First-principles data

| Formula | Space group | Case | Method | Remark | Result |
|---|---|---|---|---|---|
| NbAl3 (niobium trialuminide) | I4/mmm | D022 structure, uniaxial tension along [100] at a constant hydrostatic tension of 2 GPa, all other stress components relaxed, stress and strain measured from the hydrostatic state | r2SCAN meta-GGA | past the first instability in r2SCAN | ΔV/V0 at 15% tensile strain 9.1 %; ΔV/V0 at 15.7% tensile strain 9.3 %; ΔV/V0 at 16.2% tensile strain 9.4 %; ΔV/V0 at 16.9% tensile strain 9.5 %; ΔV/V0 at 17.5% tensile strain 8.9 % |
| Al7BN8 | Cm | Au substituting for Al (Au_Al), ordered compound, not a random alloy, Wyckoff site 4b, 4 × N at d_avg = 1.90 Å | DD-RSH-CAM | - | shortest Au–N separation, defect charge +2 2.07 Å; displacement of Au from the lattice site in charge state +2 0.49 Å; shortest Au–N separation, defect charge +1 2.05 Å; displacement of Au from the lattice site in charge state +1 0.53 Å; shortest Au–N separation, defect charge 0 2.07 Å; displacement of Au from the lattice site in charge state 0 0.55 Å |
| tetragonal strontium titanium trioxide | - | Co substituting for Ti (Co_Ti), net spin moment: 4 μB for charge -1, 3 μB for charge -2 | HISS | depends on the cell's size; may include a distortion of the host itself | ΔQ in the one-dimensional configuration coordinate diagram (-1/-2) 2.12 amu^½ Å; largest single-atom relaxation between charge states -1 and -2 0.16 Å |
| SiMeCl3 adsorbed on bare monoclinic HfO2(-111) | - | coverage 0.76 per nm², intact | r²SCAN+rVV10 | at best metastable, as a reacted form is lower in r2SCAN+rVV10 | deformation energy of the surface 1.04 eV; deformation energy of the adsorbate 2.26 eV; interaction energy between the distorted adsorbate and distorted surface -4.86 eV; nonlocal vdW term of the adsorption energy -0.52 eV |
| bare, unpassivated (101) surface of the anatase polymorph of TiO2 | - | O atom (bonded to H and O, and to Ti of the surface; donating an H bond to O) of intact adsorbed H2O2, surface concentration Γ = 0.86 nm⁻² | r²SCAN on r²SCAN+rVV10 geometries | less sure, as electrons probably drifted into a level that the hole pulls down | QTAIM charge of O in the presence of the core hole, including the hole's charge -0.48 e; extra electrons in the adsorbate's Bader volumes with the core hole relative to the ground state (overestimate of charge transfer) 0.22 |
| ZnInGaO4 | R3m | Si on In's site, ordered model, charge +1, no free-carrier scattering, 1e20 defects/cm³ | PBEsol (partly with r²SCAN force constants) + T-matrix and Boltzmann transport | the same calculation in r2SCAN missed its lab check on dopants that give free carriers; the real, disordered material conducts heat much less well | average defect scattering rate of 3 THz phonons from mass contrast alone 11 ns⁻¹ |
| a 5-layer stack of InSe in AbbA BccB CaaC AbbA CaaC stacking | - | sites lettered from the bottom, anions in capitals | HSE06 on r²SCAN+rVV10 geometries | not checked against measurements | avg. ESP at layer 2 atoms minus avg. ESP at layer 1 atoms (bottom-up numbering) 14.4 mV; avg. ESP at layer 3 atoms minus avg. ESP at layer 2 atoms (bottom-up numbering) 1.7 mV; avg. ESP at layer 4 atoms minus avg. ESP at layer 3 atoms (bottom-up numbering) -0.7 mV; avg. ESP at layer 5 atoms minus avg. ESP at layer 4 atoms (bottom-up numbering) -13.6 mV |
| RhAl (rhodium aluminide) | Pm-3m | Ti substituting for Rh (Ti_Rh) | PBEsol on r²SCAN geometries | not checked against measurements | heat of solution of titanium (references: bulk Ti and bulk Rh) 2.31 eV |
| interstitial H near the interface of amorphous Al2O3 on monolayer MoS2 | - | 0.4 Å into the monolayer MoS2 from interface 2, bonded to 1 S at charge +1, bonded to 1 S at charge -1, Fermi level at the VBM of monolayer MoS2, against H2 molecules | r²SCAN+rVV10 | one site in one model; not checked against measurements | E_form(q = +1) 0.14 eV; E_form(q = 0) 1.48 eV; E_form(q = -1) 3.01 eV |
| alpha-Al2O3 | R-3c | interstitial Ru, charge +1, spin 1/2, about Ci symmetry, nucleus: Al with 6 O at 1.84 to 1.97 Å, 3.67 Å from the atom with the most spin, mean of 2 alike | DD-PBE0 on HSE06 geometries | the sign means little, as η is near 1 | aluminum-27 nuclear quadrupole coupling eQV_zz/h -2.48 MHz |
| gaseous IrH(CO)2 | - | name: dicarbonylhydridoiridium | binary-encounter-Bethe (BEB) theory on G0W0 levels//ωB97X-D3(BJ) | not checked against measurements | total electron impact ionisation cross-section at 10 eV 0.526 Å²; total electron impact ionisation cross-section at 12 eV 1.50 Å²; total electron impact ionisation cross-section at 15 eV 2.95 Å²; total electron impact ionisation cross-section at 20 eV 5.64 Å²; total electron impact ionisation cross-section at 30 eV 9.64 Å²; total electron impact ionisation cross-section at 50 eV 12.9 Å² |
| amorphous oxide with a metal composition of In:Ga:Zn = 1:2:1 | - | Ga atom (bonded to 4 O; 3.57 Å from the defect) at an O vacancy (charge +2; the missing O was bonded to 1 In and 2 Ga; nearest metals Ga at 2.1 Å, Ga at 2.3 Å, In at 3.2 Å, In at 3.4 Å and Ga at 3.5 Å) | HSE06 on r²SCAN geometries | such values missed their lab check; a learned potential made the glass; the structure isn't a minimum in HSE06; includes a lasting rearrangement of the glass | C_Q(⁷¹Ga) -9.8 MHz |